SevenNet-0 (machine-learned potential) predicts that the (110) surface plane of zinc-blende iron mononitride (t_film = 8.9 Å) has an E_surf of 1.1 J/m².
LDA gives oxygen-site nitrogen (NO) (4-fold site) in monoclinic lanthana (space group C2/m) (1-in-24 doping, with -2.4% equibiaxial strain parallel to (10-10)) a cell length a of 6.936 Å, a b of 3.792 Å, a length of lattice vector c of 5.804 Å, a mean dopant-site bond length (CN = 4) of 2.388 Å and a volumetric strain based on volume per atom of 0.274 %.
GGA-PBE gives the (11-20) surface plane of layered hexagonal aluminum nitride (t_film = 6.6 Å) an electron affinity of 2.9 eV. Measurements on AlN (P63mc) find an electron affinity of 1.9 eV.
rVV10 gives the neutral molybdenum self-interstitial (Mo_i) in trigonal WMoSSe3 (space group P3m1) (24-atom supercell, elemental reference states) (remark: doubtful: the cells may differ in a second way, such as a distortion that only some of them made, so their differences needn't come from the stated change) a ΔEf of 4.4 eV.
PBE+rVV10L gives oxygen-site nitrogen (NO) (site 1 of 4) in monoclinic HfSi3O8 (space group C2) (site fraction 1/16) a total magnetic moment per cell of 1 μ_B and a maximum atom-resolved spin moment of 0.522 μ_B.
GGA-PBE predicts that Pd2Pt4Ge3 (space group Amm2) has a density of states N(E) averaged over approximately EF ± 0.2 eV of 0.204 states/eV per atom.
PW91 predicts that germanium-site aluminum (AlGe) (site 2 of 3) in monoclinic SnGe3Si2N8 (space group Pm) (site fraction 1/6) (remark: doubtful: the moment doesn't fit the electron count, so bands are partly filled on this k-mesh) has a total magnetic moment per cell of 0.519 μ_B and a maximum atom-resolved spin moment of 0.175 μ_B.
GGA-PBE predicts that Pd substituting for Cu in Be2Cu (space group Fd-3m) (25% Pd) has a cell length a of 6.078 Å, a mean dopant-site bond length (CN = 16) of 2.556 Å and a volumetric strain based on volume per atom of 2.832 %.
GGA-PBE predicts that SbAs4P3 (space group R3m) has a density of states N(E) averaged over approximately EF ± 0.4 eV of 0.184 states/eV per atom.
GGA-PBE predicts that the (010) surface of NbWGe2Si2 (space group Amm2) (7.0 Å film) has an E_surf of 1.9 J/m².
r²SCAN predicts that the (111) surface of NiAg3 (space group Pm-3m) (4.5 Å film) has a vacuum work function of 4.7 eV.
r2SCAN+D4 predicts that B1 cadmium sulphide has an isotropic shear modulus μ (Hill approximation) of 37.16 GPa, a Young's modulus (Voigt–Reuss–Hill average) of 97.42 GPa, a c11 of 139.4 GPa, a c12 of 58.98 GPa, a c44 of 35.25 GPa and a Poisson's ratio νH in the Hill approximation of 0.311. Experiment gives CdS (P63mc) a Young's modulus of 45 GPa. Experiment gives CdS (hexagonal, P63mc) a shear modulus of 15 GPa (polycrystal, 293 K) and a Poisson's ratio of 0.38 (293 K, polycrystal average from single-crystal data).
PBE+D3 predicts that Se substituting for I in Sr2H3I (space group P-3m1) (1 in 4) (remark: doubtful: it includes the strain energy of another functional's geometry) has a substitution energy E_sub of 1.2 eV.
GGA-PBEsol gives the (10-10) surface plane of hexagonal close-packed elemental silver (t_film = 7.5 Å) a vacuum work function of 4.6 eV. In the lab, Ag (Fm-3m) shows a work function of 4.5 eV (approximate value).
PET-MAD-S 1.6 (machine-learned potential) gives rhombohedral Hf2Ti2CN3 (space group R-3m) a lowest ω_opt(Γ) (< 0 if imaginary) of 92.42 cm⁻¹.
GGA-PBEsol gives zirconium-site vanadium in orthorhombic HfZr2TiO8 (space group C222) (with 16.7% vanadium) a total magnetic moment per cell of 1 μ_B and a maximum atom-resolved spin moment of 0.718 μ_B.
GGA-PBEsol gives Ni (space group Fm-3m) a total magnetic moment per atom of 0.6 Bohr magnetons per atom. In the lab, Ni (Fm-3m) shows a saturation moment per atom of 0.605 μB (absolute saturation).
GGA-PBEsol gives Sn substituting for As in K2AgAs (space group Cmcm) (25% Sn) a total magnetic moment per cell of 1 μ_B and a maximum atom-resolved spin moment of 0.229 μ_B.
GGA-PBEsol gives the (11-20) surface of TaHgS2 (space group R-3m) (8.3 Å film) a mean NN distance of 2.487 Å, a slab thickness between the outermost nuclei of 7.229 Å and a min. internuclear distance of 2.289 Å.
LDA gives phosphorus-site tellurium (TeP) in trigonal Ga3NPAs (space group P3m1) (site fraction 1/4) a density of states N(E) averaged over approximately EF ± 0.4 eV of 0.093 states/eV per atom.
GGA-PBEsol predicts that MgCd2C3N6 (space group C2/m) (remark: doubtful) has an effective mass of electrons of 0.70 m_e.
GGA-PBE predicts that the neutral selenium vacancy (VSe) (site 4 of 6) in triclinic CdHgSe2 (space group P1) (24-atom supercell, elemental reference states) (remark: doubtful: it includes the strain energy of another functional's geometry) has a ΔEf of 1.2 eV.
GGA-PBE predicts that germanium-site aluminum (AlGe) (site 1 of 9) in triclinic Ge3Si (space group P1) (site fraction 1/27) (remark: doubtful: it includes the strain energy of another functional's geometry) has a substitution energy E_sub of 0.3 eV.
GGA-PBEsol predicts that the neutral sulfur self-interstitial (S_i) in cubic NaLi3S2 (space group Fd-3m) (24-atom supercell, elemental reference states) (remark: doubtful: it includes the strain energy of another functional's geometry) has a ΔEf of 2.4 eV.